First-principles data

Pd2AuSn (P4/mmm, tetragonal), substitutional gallium impurity at the tin site, substituted fraction x = 1/8 by DFT-r2SCAN → mean density of states in a window of roughly ±0.4 eV centred on E_F 0.451 states/eV per atom
(110) L21 DyAg2In surface, thickness t = 4.9 Å by PBEsol+SOC → γ_surf 0.97 J/m2
NaBeAs (P6_3/mmc, hexagonal), neutral vacant arsenic site, 54-atom host supercell, chemical potentials taken from the elemental phases by DFT-PBEsol → formation enthalpy 4.48 eV
YWB4 (Pbam), (010) surface, 17.4 Å film by DFT-r2SCAN → calculated band gap 0.00 eV
(100) GeSiC surface (I-4m2, tetragonal), thickness t = 10.0 Å by DFT-r2SCAN → mean density of states in a window of roughly ±0.2 eV centred on E_F 0.169 states/eV per atom
CaFeNiSi2 (I-4m2, tetragonal), substitutional molybdenum impurity at the iron site, substituted fraction x = 1/5 by mBEEF → mean density of states in a window of roughly ±0.4 eV centred on E_F 0.465 states/eV per atom
(010) RbKSe5 surface (Cm, monoclinic), thickness t = 21.0 Å by DFT-HSE06 (remark: doubtful: the cells may differ in a second way, such as a distortion that only some of them made, so their differences needn't come from the stated change) → ionisation energy 4.76 eV
CaAuZn3 (C2/c, monoclinic), substitutional indium impurity at the gold site, substituted fraction x = 1/6 by DFT-r2SCAN → substitutional energy 0.83 eV
LuBiO4 (P2_1/c, monoclinic) by DFT-HSE06 → calculated band gap 2.04 eV
HfZr3Se8 (R-3m, rhombohedral), freestanding sheet, 2-layer stack by HSE06+D3 → effective mass of electrons 0.34 m₀
BaAuIn2Si (Fmm2, orthorhombic) by DFT-r2SCAN → volume per atom 25.3 Å3/atom
Ca2MgRh3, (10-10)-oriented film, ≈10-Å-thick layer, indices in the ordered crystal's lattice basis by DFT-r2SCAN → mean density of states in a window of roughly ±0.2 eV centred on E_F 0.659 states/eV per atom
MoCo2Al (Fm-3m) by DFT-PBEsol → mean density of states in a window of roughly ±0.2 eV centred on E_F 1.182 states/eV per atom, average Fermi velocity 2.050 10⁵ m/s, spin polarization P close to the Fermi level 1.29 %, Hill shear modulus 76.75 GPa, modulus of elasticity (Hill average) 206.0 GPa, elastic constant C11 262.5 GPa
Mg6PSe5 (R3m, rhombohedral), two widely spaced dopants by PET-OMat-S (machine-learned potential) → pair interaction energy E_int (negative values indicate attraction) 0.817 eV
Ba3ScNb2O9 (P-3m1, trigonal), substitutional lanthanum impurity at the barium site (site 2 of 2), substituted fraction x = 1/6 by DFT-HSE06 → mean density of states in a window of roughly ±0.4 eV centred on E_F 0.228 states/eV per atom
Ba2Cu3O5 (C2/m, monoclinic), substitutional lithium impurity at the copper site (4-fold site), substituted fraction x = 1/15 by DFT-r2SCAN → lattice parameter a 5.482 Å, lattice parameter b 18.37 Å, c lattice constant 3.767 Å, mean dopant-site bond length (CN = 4) 2.071 Å, volumetric strain based on volume per atom 0.006 %
Hf3TiVN5 (R3m, rhombohedral), neutral vacant hafnium site (site 2 of 3), calculated in a cell of 40 atoms by DFT-HSE06 → total spin moment m_s of the cell 9.474 Bohr magnetons, maximum spin magnetic moment on a single atom 2.002 Bohr magnetons
Sc2V3O8 (C2/m, monoclinic) by MACE-MPA-0 (machine-learned potential) → lowest optical-branch frequency at the BZ center (negative for an imaginary mode) -209.4 cm⁻¹
Na2RaAs2 (I4/mmm, tetragonal) by DFT-r2SCAN → lattice parameter a 4.797 Å, c lattice constant 12.21 Å
Hf2TaSi2, (100)-oriented film, ≈14-Å-thick layer, indices in the ordered crystal's lattice basis by DFT (LDA) → mean density of states in a window of roughly ±0.2 eV centred on E_F 0.721 states/eV per atom
(001) VCoAs surface (Pnma, orthorhombic), thickness t = 6.8 Å by DFT-PBEsol → work function 4.27 eV
MgZr2Pt (P4mm), neutral Zr vacancy (13-fold site), 32-atom cell, from the pure elements by DFT-r2SCAN → formation enthalpy 3.54 eV
Ta2CrCo3 (R-3m, rhombohedral), substitutional manganese impurity at the cobalt site, substituted fraction x = 1/12 by DFT-PBEsol → substitutional energy -0.10 eV
Nb6PtAl (Pm-3, cubic), substitutional silicon impurity at the aluminum site, substituted fraction x = 1/4 by PET-MAD-S 1.6 (machine-learned potential) → substitutional energy -0.66 eV